Calculated properties

According to DFT-r2SCAN, CaRhBN (space group #129) has a plasma frequency of 4.81 eV, a r.m.s. Fermi speed of 7.10 ×10⁵ m/s, a resistivity–mean free path product (ρλ) of 16.0 ×10⁻¹⁶ Ω m², a minimum plasma frequency of 0.52 eV, a largest principal value of ω_p of 5.88 eV and a ρλ product along the best axis of 10.7 ×10⁻¹⁶ Ω m².
At the DFT-r2SCAN level, La₂Rh₂Zn₃ (space group #12) shows a plasma frequency of 3.35 eV, a r.m.s. Fermi speed of 4.24 ×10⁵ m/s, a resistivity–mean free path product (ρλ) of 19.7 ×10⁻¹⁶ Ω m², a minimum plasma frequency of 2.79 eV, a largest principal value of ω_p of 3.96 eV and a ρλ product along the best axis of 14.8 ×10⁻¹⁶ Ω m².
At the DFT-r2SCAN level, TaNi₆Sn (space group #123) shows a plasma frequency of 2.49 eV, a r.m.s. Fermi speed of 2.39 ×10⁵ m/s, a resistivity–mean free path product (ρλ) of 21.2 ×10⁻¹⁶ Ω m², a minimum plasma frequency of 2.26 eV, a largest principal value of ω_p of 2.60 eV and a ρλ product along the best axis of 19.7 ×10⁻¹⁶ Ω m².
According to DFT-r2SCAN, Ti₄InPN₂ (space group #187) has a plasma frequency of 2.73 eV, a r.m.s. Fermi speed of 3.11 ×10⁵ m/s, a resistivity–mean free path product (ρλ) of 22.7 ×10⁻¹⁶ Ω m², a minimum plasma frequency of 2.60 eV, a largest principal value of ω_p of 2.98 eV and a ρλ product along the best axis of 20.9 ×10⁻¹⁶ Ω m².